Computed values

Within DFT-HSE06, NbZrN [No. 129] is found to have a calculated band gap of 0.00 eV.
Within DFT-r2SCAN, Sc4NCl5 [No. 12] is found to have a calculated band gap of 0.00 eV.